ordered Fe₃Ga₂Si₁.₅Ge₂.₅ (Amm2, orthorhombic) by DFT (r2SCAN) => density of states within about 0.4 eV of the Fermi level 0.386 states/eV per atom, energy of mixing from Fe3Ga2Si4 and Fe3Ga2Ge4 in the Cmcm structure 33.78 meV/atom
CaScAuTe₃ (P2₁/m, monoclinic), (001) slab, thickness t = 9.6 Å by HISS => electron affinity 3.95 eV
W₂RuNi₂Si₄ (P3m1, trigonal), (112̄0) slab, thickness t = 5.9 Å by DFT-PBEsol => work function 4.71 eV
γ-TiCu, Ta_Ti center, 1 of 16 replaced by DFT (r2SCAN) => density of states within about 0.4 eV of the Fermi level 0.542 states/eV per atom
Y₂Rh₅P₂ (P4/mmm, tetragonal), neutral Hᵢ center, 36-atom cell, μi = μi(pure element) by DFT-PBEsol => formation energy -0.27 eV
xifengite (Fe₅Si₃) by DFT (r2SCAN) (remark: doubtful) => net spin moment of the cell 37.63 μB
AlB2-type ScZn₂, neutral Zn_Sc center, supercell size: 36 atoms, chemical potential limit: Sc-rich by hybrid DFT (HSE06) (remark: doubtful: it includes the strain energy of another functional's geometry) => formation energy 1.87 eV
ordered Hf₂BiAs₀.₅P₀.₅ (P3̄m1, trigonal) by hybrid DFT (HSE06) => density of states within about 0.4 eV of the Fermi level 0.228 states/eV per atom